Simulation summary

| Formula | Space group | System | Functional | Remark | Result |
|---|---|---|---|---|---|
| tetragonal ordered Cd$_{0.25}$Zn$_{0.75}$O | I-42m | - | r²SCAN | - | lattice constant a 4.700 Å; lattice constant c 9.255 Å |
| Na2Pb2S3 | C2/m | - | GGA-PBEsol | - | formation energy -0.75 eV per atom |
| La2H5 | I41/amd | (110) surface, 3.9 Å film | PET-OMat-S (machine-learned potential) | - | surface energy 0.68 J/m² |
| tetragonal WIr$_2$Al | P4/mmm | - | PET-MAD-S 1.6 (machine-learned potential) | - | formation energy -0.64 eV per atom |
| hexagonal PdCu$_3$ | P6$_3$/mmc | - | BEEF-vdW | doubtful: it includes the strain energy of another functional's geometry | formation energy -0.07 eV per atom |
| La3PdGa3Ge2 | P-62m | (10-10) surface, 12.5 Å film | HSE | doubtful: it includes the strain energy of another functional's geometry | surface energy 0.86 J/m² |
| hexagonal Ta$_4$AuC$_2$As | P-6m2 | silicon atom occupying an arsenic lattice site, substitution level 1/4 | r2SCAN+SOC | - | substitution energy 0.40 eV |
| inverse perovskite Sm$_3$InN | - | thallium atom occupying an indium lattice site, substitution level 1/8 | GGA-PBEsol | - | density of states within about 0.4 eV of the Fermi level 4.140 states/eV per atom; spin polarisation near the Fermi level 83.55 %; net spin moment of the cell 137.2 μB; largest spin moment on one atom 5.357 μB |
| monoclinic TiMoReS$_6$ | Cm | - | r2SCAN+D3(BJ) | - | theoretical band gap 0.00 eV |
| Pt$_3$Se$_4$Te$_2$ | - | bismuth atom occupying a platinum lattice site (next to 3 Se and 3 Te) in a sheet, substitution level 1/9 | GGA-PBEsol | doubtful | ionization potential 4.80 eV |
| rhombohedral LaNi$_2$In(11-20) slab | R-3m | film 4.4 angstroms in thickness | MACE-MPA-0 (machine-learned potential) | - | surface energy 1.01 J/m² |
| trigonal ordered CdS$_{0.5}$Te$_{0.5}$ | P3m1 | antimony atom occupying a sulfur lattice site (site 2 of 3), substitution level 1/9 | HLE17 | - | theoretical widest gap near the Fermi level 1.113 eV; theoretical gap between filled and empty levels 0.000 eV |
| CoPtIr2Ge2Si6 | Pm | - | SOGGA | - | volume 15.0 Å³ per atom |
| monoclinic Rb$_6$Ag$_6$SbSe$_{17}$ | C2 | - | LDA | - | largest spin moment on one atom 0.230 μB |
| monoclinic TaNbI$_6$Br$_2$ | C2 | - | LDA | doubtful: it includes the strain energy of another functional's geometry | formation energy -0.92 eV per atom |
| cubic TiCo$_4$Au | F-43m | - | PBEsol+DMFT | - | largest lasting moment of a d shell in the paramagnet 0.664 μB; largest instantaneous moment of a d shell 1.629 μB |
| rhombohedral Ca$_4$Pd$_3$AuAl$_4$Ge$_4$ | R3m | - | PET-MAD-S 1.6 (machine-learned potential) | - | bulk modulus 68 GPa |
| cubic Ta$_2$NbRu(110) slab | Fm-3m | film 13.5 angstroms in thickness | r2SCAN-L | - | work function 4.41 eV |
| InCrO2 | R-3m | - | MVS | doubtful | density of states within about 0.2 eV of the Fermi level 0.002 states/eV per atom |
| Ti2AlN | P63/mmc | - | GGA-PBEsol | - | volume 12.9 Å³ per atom |
| HfTiPt$_2$Se$_8$ | - | aluminum atom occupying a platinum lattice site (site 1 of 2) in a sheet, substitution level 1/4 | rMS-RPBEl | - | work function 5.42 eV |
| tetragonal BaPd$_2$InGe | P4/nmm | - | r²SCAN | - | theoretical band gap 0.00 eV |
| Ta5Ru | - | (010) film, about 14 Å thick ({110} on the underlying cubic axes), with Nb for the outermost Ta | GGA-PBEsol | - | mean distance to the nearest neighbour 2.723 Å; height between the outermost atoms 11.29 Å; distance from a replaced site to the nearest atom of the rest of the film 2.660 Å |
| monoclinic Y$_3$Sc$_2$GaN$_6$ | Cm | phosphorus atom occupying a nitrogen lattice site (next to 2 Ga, 3 Sc and 1 Y), substitution level 1/18 | HSE03 | - | theoretical widest gap near the Fermi level 1.378 eV; theoretical gap between filled and empty levels 1.378 eV |
| tetragonal ScRhAu$_2$ | I4/mmm | hafnium atom occupying a scandium lattice site, substitution level 1/9 | HSE | - | density of states within about 0.4 eV of the Fermi level 0.263 states/eV per atom |
| orthorhombic MgLa$_2$Zn$_4$In$_3$ | C222 | cadmium atom occupying an indium lattice site (4-fold site), substitution level 1/9 | MS0 | doubtful: it includes the strain energy of another functional's geometry | substitution energy 0.46 eV |
| orthorhombic MoCS(010) slab | Cmc2$_1$ | film 10.1 angstroms in thickness | LDA | - | work function 4.87 eV |
| Pt2PdAl | Fmmm | Sn substituting for Al, 1 in 8 | r2SCAN-L | doubtful: it includes the strain energy of another functional's geometry | substitution energy 1.22 eV |
| tetragonal ordered Sc$_2$Te$_{0.25}$S$_{0.75}$ | I4mm | - | r²SCAN | - | volume 21.9 Å³ per atom |
| Ga3N2P | R3 | - | optB88-vdW | - | theoretical gap between filled and empty levels 0.112 eV |
| Pd2AgSn2 | P-3m1 | - | MGGAC | - | density of states within about 0.4 eV of the Fermi level 0.304 states/eV per atom |
| orthorhombic CsK$_2$Cl$_3$(010) slab | Immm | film 9.8 angstroms in thickness | HSE | - | mean distance to the nearest neighbour 3.223 Å; distance between the film's outermost nuclei 6.838 Å; shortest distance between two atoms 3.167 Å |